Formula; Case; Method; Remark; Adsorption energy for molecular (undissociated) adsorption, negative if favourable [eV]
SiOCH, modeled as methylated amorphous SiO₂ with 2.8 Si-CH₃ and 1.4 OH per nm²; "H2 adsorbed on a full inhibitor layer of bis(dimethylamino)dimethylsilane (bound by SiMe2(NMe2)2 + H* → SiC4H12N* + C2H7N; 0.7 per nm²), 1.45 nm² periodic slab model"; optB88-vdW//r2SCAN+rVV10; "r2SCAN+rVV10 missed its lab check on layers' densities and losses; one patch of a glass that a learned potential made; the slab may have a lower form"; -0.08
bare Ru(0001); "HfI4 adsorbed on a full inhibitor layer of (dimethylamino)trimethylsilane (bound by SiMe3(NMe2) → SiC5H14N* + ½ H2; 1.9 per nm²), 1.57 nm² cell"; r2SCAN+rVV10; not checked against measurements; -0.43
a-Si₃N₄ slab terminated by NH₂ (4.3 nm⁻²) and NH (4.3 nm⁻²); "MoCl5 adsorbed on a full inhibitor layer of 1,2,4-triazole (bound by triazole + NH2* → C2H2N3* + NH3; 3.4 per nm²), less one molecule per cell,, 1.16 nm² periodic slab model"; rev-vdW-DF2//r2SCAN+rVV10; "not checked against measurements; one patch of a glass that a learned potential made; the slab has a lower form"; -1.47
amorphous TiO2 with 4.1 OH per nm²; dicarbonyl(cyclopentadienyl)(ethyl)ruthenium adsorbed, 1.46 nm² cell; r2SCAN+rVV10; "not checked against measurements; one patch of a glass that a learned potential made"; -0.97
clean (001) surface of C54-type TiSi₂; RuO4 adsorbed, 1.57 nm² periodic slab model; RPBE//r2SCAN+rVV10; "not checked against measurements; includes a rearrangement of the surface; the adsorbed molecule has a nearly broken bond; the slab has a lower form"; -5.04
bare Pt(111); "tetrakis(dimethylamido)hafnium adsorbed on a full inhibitor layer of acetylacetone (enol) (bound by Hacac → C5H7O2* + ½ H2; 2.4 per nm²), less one molecule per cell,, 1.67 nm² cell"; r2SCAN+rVV10; not checked against measurements; -1.34
a-Al₂O₃ with a surface OH coverage of 7.2 per nm²; "MoCl5 adsorbed on a full inhibitor layer of CF3C2H4SH (bound by CF3C2H4SH + OH* → C3H4SF3* + H2O; 2.7 per nm²), 1.11 nm² periodic slab model"; optB88-vdW//r2SCAN+rVV10; "not checked against measurements; one patch of a glass that a learned potential made; the slab has a lower form"; -2.00
bare NiSi(010) surface, indexed in Pnma with b as the shortest axis; MoCl5 adsorbed, 1.13 nm² periodic slab model; rev-vdW-DF2//r2SCAN+rVV10; "not checked against measurements; the slab has a lower form"; -3.83